[HSEsol] Sn2Si5C (Pm): DOS near E_F (about ±0.4 eV) = 0.163 states/eV per atom
[HSE12s] Pt2Ge (P31m), Ga_Pt defect (11-fold site), 1 of 18 replaced: DOS near E_F (about ±0.4 eV) = 0.148 states/eV per atom
[PBEsol] Zr5Rh2Pt (Fmmm): DOS near E_F (about ±0.4 eV) = 1.168 states/eV per atom
[r2SCAN] LaScCo2GeSi (Imm2): DOS near E_F (about ±0.4 eV) = 0.533 states/eV per atom, isotropic shear modulus μ (Hill approximation) = 41.12 GPa, Young's modulus (Voigt–Reuss–Hill average) = 102.2 GPa, isotropic Poisson ratio (VRH) = 0.242, longitudinal sound velocity v_l (polycrystalline) = 4.472 km/s, shear sound speed (polycrystalline) = 2.608 km/s
[r2SCAN+D3(BJ)-ATM] Pt2Te3 (C2/m): DOS near E_F (about ±0.4 eV) = 0.316 states/eV per atom
[PBEsol] Sc6AlSn (P4/mmm), Cd_Sn defect, 1 of 4 replaced: DOS near E_F (about ±0.4 eV) = 1.372 states/eV per atom
[PBEsol] Au12AgIn3 (Amm2), V_Au^0 defect (site 2 of 6), 32-atom host supercell: DOS near E_F (about ±0.4 eV) = 0.311 states/eV per atom
[PBEsol] LaRhAgGa2 (Cmme), Li_Ag defect, 1 of 6 replaced: DOS near E_F (about ±0.4 eV) = 0.550 states/eV per atom